Calculated properties

[optB86b-vdW] SnGe₄C(010) slab (Cm, no. 8), film thickness 7.6 Å: theoretical bandgap energy = 0.17 eV
[HSE06] MgZr2N (R3m), neutral O interstitial, 28-atom cell: density of states within about 0.4 eV of the Fermi energy = 0.425 states/eV per atom
[HSE06] SnGe2Si7 (Imm2), neutral Ge vacancy (next to 2 Si and 2 Sn), 50-atom cell: theoretical widest band gap in the vicinity of the Fermi level = 0.218 eV, theoretical highest occupied to lowest unoccupied eigenvalue gap = 0.000 eV
[HSE06] Al₅P₂Sb₃(100) slab (I4̄m2, no. 119), film thickness 6.2 Å: ionization potential = 5.16 eV
[PBEsol] Ga₂NbTa₂ (P4/mbm, no. 127): elastic tensor component C33 = 295.3 GPa, elastic tensor component C44 = 146.2 GPa, Poisson's ratio from the Hill-averaged bulk and shear moduli = 0.252, longitudinal sound velocity vl (polycrystalline) = 5.360 km/s, transverse wave speed cT in a polycrystalline solid = 3.086 km/s, Debye characteristic temperature from elastic data = 402.6 K
[SOGGA11] In₅NiRh₄ (P4/mmm, no. 123): density of states within about 0.4 eV of the Fermi energy = 0.457 states/eV per atom
[LDA] ZnSn₂Mg₃O₆ (Pm, no. 6), N-on-O substitution (next to 1 Mg and 3 Sn), sublattice concentration 1/24 (remark: doubtful: the moment doesn't fit the electron count, so bands are partly filled on this k-mesh): total spin moment ms of the cell = 0.778 Bohr magnetons, maximum local spin moment = 0.295 Bohr magnetons
[MS-PBEl] CuBSe₂ (C2/m, no. 12), I-on-Se substitution (3-fold site), sublattice concentration 1/16: density of states within about 0.4 eV of the Fermi energy = 0.244 states/eV per atom